Relaxed structures from a DFT study of a free-standing (001) film of 5 cation layers cut from antipolar orthorhombic (Pbca) HfO2; indexed on a 10.0 × 5.2 × 5.0 Å cell, bare

They can include metastable forms, forms that only their symmetry keeps from distorting, and reference structures, such as a clean host or a free molecule. Many lattices were held, and may come from another functional. Learned potentials proposed many of the starting structures, and made any amorphous part.

A film (20 Hf and 40 O atoms), relaxed in r2SCAN+rVV10:
60
Lattice="5.2154 0 0 0 9.9764 0 0 0 26.7" pbc="T T F"
O 4.095 0.789 7.024
O 1.683 8.54 7.039
O 1.762 5.701 7.083
O 1.493 2.774 7.242
Hf 0.761 7.15 8.018
Hf 2.937 9.621 8.063
Hf 0.072 1.856 8.177
Hf 2.241 4.266 8.32
O 4.334 8.274 8.629
O 4.095 3.379 8.685
O 1.354 0.536 9.194
O 0.964 5.582 9.467
O 3.514 5.55 9.604
O 3.931 0.699 9.71
O 1.48 7.989 9.767
O 1.221 3.006 9.897
Hf 4.881 4.339 10.515
Hf 5.085 9.177 10.507
Hf 2.361 1.529 10.881
Hf 2.335 6.477 10.934
O 3.659 2.998 11.433
O 3.733 7.98 11.372
O 1.277 0.001 11.822
O 1.215 4.972 11.954
O 3.918 0.386 12.247
O 3.869 5.41 12.185
O 1.48 2.35 12.632
O 1.434 7.416 12.603
Hf 2.77 3.883 13.161
Hf 2.798 8.884 13.155
Hf 0.19 1.09 13.544
Hf 0.162 6.091 13.539
O 4.042 2.558 14.097
O 4.088 7.625 14.067
O 1.262 4.564 14.515
O 1.31 9.588 14.453
O 3.823 5.002 14.746
O 3.884 9.973 14.878
O 1.126 1.994 15.328
O 1.051 6.976 15.268
Hf 4.942 3.497 15.766
Hf 4.969 8.446 15.818
Hf 2.478 0.797 16.193
Hf 2.274 5.635 16.185
O 3.83 6.969 16.802
O 4.088 1.986 16.933
O 1.323 9.275 16.99
O 0.907 4.424 17.096
O 3.572 4.392 17.233
O 3.962 9.439 17.505
O 1.49 6.594 18.016
O 1.727 1.7 18.071
Hf 4.85 5.709 18.379
Hf 2.681 8.118 18.523
Hf 0.33 0.353 18.637
Hf 3.369 2.825 18.682
O 4.103 7.203 19.458
O 4.369 4.275 19.617
O 4.291 1.434 19.661
O 1.488 9.186 19.676
